DFT results

Within DFT (r2SCAN), Hf2ZrN2 [R-3m] is found to have a states at the Fermi level of 0.27 per eV per atom. Within DFT (r2SCAN), La3Y2TaN6 [C2/m] is found to have a states at the Fermi level of 0.23 per eV per atom. Within r²SCAN+rVV10, Sb2Br9 [P-3m1] is found to have a states at the Fermi level of 0.27 per eV per atom. Within DFT (r2SCAN), SrRh6Si3As [P-6m2] is found to have a states at the Fermi level of 0.32 per eV per atom. MnAl2 [Cmmm] was studied in DFT (r2SCAN), where its states at the Fermi level equals 0.31 per eV per atom. La12Rh6Sn [Im-3] was studied in DFT (r2SCAN), where its states at the Fermi level equals 0.66 per eV per atom. Within DFT (r2SCAN), Pd2PtZn2 [Cmmm] is found to have a states at the Fermi level of 0.25 per eV per atom. Zr4VNi4P4 [I4/m] was studied in DFT (r2SCAN), where its states at the Fermi level equals 0.66 per eV per atom. Within DFT (r2SCAN), Sc2TiAl3 [P63/mmc] is found to have a states at the Fermi level of 0.75 per eV per atom. Mg4Pd5Zn [P4/mmm] was studied in DFT (r2SCAN), where its states at the Fermi level equals 0.30 per eV per atom. Ca3Ag2In7 [R-3m] was studied in DFT (r2SCAN), where its states at the Fermi level equals 0.36 per eV per atom. Zr6In2N [Fm-3m] was studied in DFT (r2SCAN), where its states at the Fermi level equals 0.91 per eV per atom.